DFT results

DFT (r2SCAN) gives Zr$_6$RuO in P$\bar{1}$ an unscreened free-electron (Drude) plasma energy of 2.46 eV, a lowest principal unscreened plasma frequency of 2.05 eV, a position of the lowest plasmon resonance of 16.71 eV, a solar energy absorption of an opaque layer of 43 %, a luminous transmittance of a 10 nm thick film of 19 % and a hyperbolic window width of 0.00 eV. DFT (r2SCAN) gives Zn5In in Cmmm an unscreened free-electron (Drude) plasma energy of 11.82 eV, a lowest principal unscreened plasma frequency of 11.59 eV, a position of the lowest plasmon resonance of 11.81 eV, a plasmonic FOM (−Re ε/Im ε) at 633 nm of 3.9, a solar energy absorption of an opaque layer of 9 % and a luminous transmittance of a 10 nm thick film of 20 %. DFT (r2SCAN) gives HfZr$_2$Al in P4/mmm an unscreened free-electron (Drude) plasma energy of 4.59 eV, a lowest principal unscreened plasma frequency of 4.15 eV, a position of the lowest plasmon resonance of 16.37 eV, a plasmonic FOM (−Re ε/Im ε) at 633 nm of 0.17, a solar energy absorption of an opaque layer of 41 % and a luminous transmittance of a 10 nm thick film of 26 %. DFT (r2SCAN) gives Sr2Zn3Ga5 in Ibam an unscreened free-electron (Drude) plasma energy of 4.96 eV, a lowest principal unscreened plasma frequency of 4.71 eV, a position of the lowest plasmon resonance of 12.59 eV, a plasmonic FOM (−Re ε/Im ε) at 633 nm of 0.17, a solar energy absorption of an opaque layer of 37 % and a luminous transmittance of a 10 nm thick film of 23 %. DFT (r2SCAN) predicts that In3Ga3Bi in R-3 has an unscreened free-electron (Drude) plasma energy of 6.27 eV, a lowest principal unscreened plasma frequency of 6.04 eV, a position of the lowest plasmon resonance of 12.19 eV, a plasmonic FOM (−Re ε/Im ε) at 633 nm of 1.2, a solar energy absorption of an opaque layer of 16 % and a luminous transmittance of a 10 nm thick film of 12 %. DFT (r2SCAN) predicts that Ca$_2$MgPt$_2$Ga$_3$ in Cm has an unscreened free-electron (Drude) plasma energy of 4.26 eV, a lowest principal unscreened plasma frequency of 3.09 eV, a position of the lowest plasmon resonance of 13.16 eV, a plasmonic FOM (−Re ε/Im ε) at 633 nm of 0.54, a solar energy absorption of an opaque layer of 39 % and a luminous transmittance of a 10 nm thick film of 36 %. DFT (r2SCAN) gives MgAuGa$_5$ in P4/mmm an unscreened free-electron (Drude) plasma energy of 7.87 eV, a lowest principal unscreened plasma frequency of 7.75 eV, a position of the lowest plasmon resonance of 13.81 eV, a plasmonic FOM (−Re ε/Im ε) at 633 nm of 0.77, a solar energy absorption of an opaque layer of 18 % and a luminous transmittance of a 10 nm thick film of 12 %. r2SCAN+rVV10 gives Eu$_3$InO in Pm$\bar{3}$m an unscreened free-electron (Drude) plasma energy of 2.67 eV, a position of the lowest plasmon resonance of 8.72 eV, a solar energy absorption of an opaque layer of 54 %, a luminous transmittance of a 10 nm thick film of 33 % and an absorptive part ε$_2$ of the interband dielectric function averaged from 800 to 2500 nm of 15. DFT (r2SCAN) predicts that ScTi$_3$Co$_4$ in P4/mmm has an unscreened free-electron (Drude) plasma energy of 4.25 eV, a position of the lowest plasmon resonance of 15.35 eV, a solar energy absorption of an opaque layer of 49 %, a luminous transmittance of a 10 nm thick film of 20 %, a hyperbolic window width of 0.00 eV and an absorptive part ε$_2$ of the interband dielectric function averaged from 800 to 2500 nm of 12. DFT (r2SCAN) gives ScRh$_2$Al in P4/mmm an unscreened free-electron (Drude) plasma energy of 3.02 eV, a lowest principal unscreened plasma frequency of 2.54 eV, a position of the lowest plasmon resonance of 15.30 eV, a solar energy absorption of an opaque layer of 45 %, a luminous transmittance of a 10 nm thick film of 28 % and a hyperbolic window width of 0.00 eV. DFT (r2SCAN) predicts that Sc2VAl3 in R-3m has an unscreened free-electron (Drude) plasma energy of 2.63 eV, a lowest principal unscreened plasma frequency of 1.22 eV, a position of the lowest plasmon resonance of 15.49 eV, a solar energy absorption of an opaque layer of 44 %, a luminous transmittance of a 10 nm thick film of 20 % and a hyperbolic window width of 0.00 eV. r2SCAN+U predicts that Mn2PaO6 in I4/mmm has an unscreened free-electron (Drude) plasma energy of 3.26 eV, a lowest principal unscreened plasma frequency of 0.19 eV, a position of the lowest plasmon resonance of 1.43 eV, an interband threshold energy E$_{ib}$ of 0.56 eV, a transparency bandwidth above the plasmon resonance of 0.14 eV and a solar energy absorption of an opaque layer of 66 %.